Calculated properties

At the r2SCAN+rVV10 level, a vacuum-separated HfO$_2$ (101) slab containing 8 cation planes and constructed from the non-centrosymmetric orthorhombic structure (space group Pca2_1) (polar direction c, strained +1.5% along both in-plane directions, no surface passivation) (remark: not checked against measurements; includes the effect of the field from its faces' net charge; it may have no barrier to the lower form; only metastable) shows a (E$_{slab}$ − N·E$_{bulk}$)/(2A), with E$_{bulk}$ at the same strain as the slab of 2.272 J m⁻², an energy relative to the unstrained bulk monoclinic (P21/c) phase of 728.0 meV per cation and an energy relative to the most stable structure found for this film of 78 meV per cation.
According to scalar-relativistic LDA, a single gas-phase pair of neutral Be and Ni atoms (CM-frame energies, classical scattering off the repulsive wall of the lowest electronic state found) (remark: not checked against measurements) has an elastic momentum-transfer cross section Q$_m$ at 100 eV of 1.59 Å², an elastic momentum-transfer cross section Q$_m$ at 300 eV of 0.881 Å², an elastic momentum-transfer cross section Q$_m$ at 1000 eV of 0.374 Å² and an elastic momentum-transfer cross section Q$_m$ at 3000 eV of 0.149 Å².
According to DFT-HSE06, a Cl$_\text{O}$ center in zinc orthostannate (Zn$_2$SnO$_4$) (space group P4$_1$22) (site 8d, coordination Zn ×3, Sn ×1, d$_{avg}$ = 2.04 Å) (remark: a further charge may be stable; this method missed its lab check) has a highest stable defect charge state of 1 e and a lowest thermodynamically stable charge state of 0.00 e.
According to ωB97X-D3(BJ), the gas-phase ligand exchange Pt(acac)2 + Si2H6 → PtH(acac) + CH3C(O)CHC(CH3)OSiH2SiH3 (acac: acetylacetonate) has a S(products) − S(reactants) at 298 K and 1 bar of 73.8 J/(mol K) and a reaction zero-point energy change ΔE$_{ZPE}$ of -3.2 kJ mol⁻¹.
At the r2SCAN ΔSCF on r2SCAN+rVV10 geometries level, a surface Ti atom (bonded to 5 N, and to 2 N of the adsorbate; 0.2 Å above the adsorbate-free surface's top heavy atom) beside intact adsorbed N2O on bare TiN(100) (coverage 0.86 per nm²) (remark: its lab check passed, but had no case like this; at best metastable, as a reacted form is lower) shows a XPS chemical shift of Ti 2p3/2 from the substrate component of 0.35 eV, an initial-state contribution to the Ti 2p3/2 core-level shift relative to the substrate peak of 0.23 eV and a Ti 2p3/2 core-level shift from the substrate line (final-state part only) of 0.12 eV.
According to RPBE//rev-vdW-DF2, the reaction Hf(N(CH3)2)(NH)* → Hf(NH)* + N(CH3)2* on Hf/N-terminated HfN(100) (remark: this method puts whole depositions too far uphill; the program warned about an electronic state) has a ΔE$_r$ (each adsorbed species calculated separately) of 0.83 eV.
According to DFT-r2SCAN, the Σ7 (21-30)[0001] symmetric tilt grain boundary in hcp Zr (remark: this method missed its lab check; a lower structure may exist; may depend on the cell's size) has a grain boundary energy of 0.507 J m⁻² and a ΔV/A of 0.01 Å.
According to CCSD(T)//ωB97X-D3(BJ), the gas-phase dissociative ionization e⁻ + iBu → CH3CH(CH)CH3⁺ (rearranged) + H + 2 e⁻ (parent molecule: isobutyl radical) (remark: not checked against measurements) has a thermodynamic threshold (T = 0 K) of 10.41 eV.
At the RPBE//rev-vdW-DF2 level, I loss from SiI$_3$OC(CH$_3$)(CHC(CH$_3$)(O))* to give SiI$_2$OC(CH$_3$)(CHC(CH$_3$)(O))* + I* on RhSi(011) (MnP-type, Si-terminated, axis convention b < a < c) (remark: a lower, chelated state may have been missed) shows an intrinsic activation energy of the surface step, from the adsorbed reactant of 0.32 eV.
At the DFT-PBEsol level, L12 TiRh$_3$ (geometry optimized at the r²SCAN level) shows a resistivity–mean free path product, constant-λ approximation of 6.95 ×10⁻¹⁶ Ω m².
At the rev-vdW-DF2 level, CH$_3$CO(ads) → CH$_2$CO(ads) + H(ads) on the W(110) surface (remark: this method missed its lab check) shows an intrinsic activation energy of the surface step, from the adsorbed reactant of 0.40 eV.
At the DFT-r2SCAN level, the 10 O atoms (those within 4 Å of the defect) at an O vacancy (charge 0; the missing O was bonded to 1 In, 2 Ga and 1 Zn; nearest metals Ga at 1.7 Å, Zn at 1.8 Å, In at 2.4 Å, Ga at 2.5 Å and Ga at 3.4 Å) in low-density amorphous InGaZnO$_4$ (5.53 g/cm³) (remark: not checked against measurements; a learned potential made the glass) shows an average initial-state O 1s core-level binding energy shift relative to the same atoms in the defect-free structure of -0.05 eV.